Simulation summary

Within r2SCAN, a (001) slab of TaNb (Cmmm) (remark: on the Ta side of (001), next to Ta) is found to have a barrier to splitting adsorbed H2O in r2SCAN of 0.13 eV, an energy of H2O's fragments side by side in r2SCAN of -3.27 eV and a transition-state energy for splitting H2O in r2SCAN of -0.572 eV.
A (210) slab of TiGe (Pnma) was studied in r2SCAN (remark: on (210), nearest to Ge and Ti), where its barrier to splitting adsorbed H2O in r2SCAN equals 0.77 eV, its energy of H2O's fragments side by side in r2SCAN equals -0.42 eV and its transition-state energy for splitting H2O in r2SCAN equals -0.053 eV.
Within r2SCAN, a (012) slab of Ni3PdGe4 (P2_1/m) (remark: on (012), O next to Ge, H to Pd) is found to have a barrier to splitting adsorbed H2O in r2SCAN of 0.91 eV, a barrier to splitting gaseous H2O in r2SCAN of 0.63 eV and a transition-state energy for splitting H2O in r2SCAN of 0.627 eV.
Within r2SCAN, a (001) slab of Mg2Zr (C2/m) (remark: on (001), nearest to Mg) is found to have a barrier to splitting adsorbed H2O in r2SCAN of 0.35 eV and a transition-state energy for splitting H2O in r2SCAN of -0.223 eV.
A (0001) slab of MoRu3 (P-6m2) was studied in r2SCAN (remark: on the second side of (0001), next to Ru), where its barrier to splitting adsorbed H2O in r2SCAN equals 0.79 eV, its barrier to splitting gaseous H2O in r2SCAN equals 0.28 eV, its energy of H2O's fragments side by side in r2SCAN equals -0.97 eV and its transition-state energy for splitting H2O in r2SCAN equals 0.277 eV.
The (211) surface of Nb3Sb (Pm-3n) was studied in r2SCAN (remark: on (211), next to Nb), where its barrier to splitting adsorbed H2O in r2SCAN equals 0.36 eV, its energy of H2O's fragments side by side in r2SCAN equals -2.41 eV and its transition-state energy for splitting H2O in r2SCAN equals -0.618 eV.
Within r2SCAN, a (0001) slab of D019 MoIr3 (remark: on (0001), O next to Mo, H to Ir and Mo) is found to have a barrier to splitting adsorbed H2O in r2SCAN of 0.71 eV and a transition-state energy for splitting H2O in r2SCAN of -0.102 eV.
Within r2SCAN, a (010) slab of Ca3Zn2Sn3 (Cmcm) (remark: on (010), nearest to Ca and Sn) is found to have a barrier to splitting adsorbed H2O in r2SCAN of 0.52 eV, an energy of H2O's fragments side by side in r2SCAN of -1.15 eV and a transition-state energy for splitting H2O in r2SCAN of -0.357 eV.
Within r2SCAN, the (111) surface of GdPb3 (Pm-3m) (remark: on (111), O next to Gd, H to Gd and Pb) is found to have a barrier to splitting adsorbed H2O in r2SCAN of 1.00 eV, a barrier to splitting gaseous H2O in r2SCAN of 0.20 eV, an energy of H2O's fragments side by side in r2SCAN of -0.40 eV and a transition-state energy for splitting H2O in r2SCAN of 0.201 eV.
Within r2SCAN, a (110) slab of beta-CoGa (remark: on (110), next to Co) is found to have a barrier to splitting adsorbed H2O in r2SCAN of 1.07 eV, a barrier to splitting gaseous H2O in r2SCAN of 0.74 eV and a transition-state energy for splitting H2O in r2SCAN of 0.742 eV.
Within r2SCAN, a (111) slab of NbWB (Cmcm) (remark: on (111), next to Nb and W) is found to have a barrier to splitting adsorbed H2O in r2SCAN of 0.52 eV, an energy of H2O's fragments side by side in r2SCAN of -2.73 eV and a transition-state energy for splitting H2O in r2SCAN of -0.412 eV.
Within r2SCAN, a (111) slab of Ni2AuAl (P4/mmm) (remark: on (111), O next to Al, H to Al and Ni) is found to have a barrier to splitting adsorbed H2O in r2SCAN of 0.48 eV and a transition-state energy for splitting H2O in r2SCAN of -0.023 eV.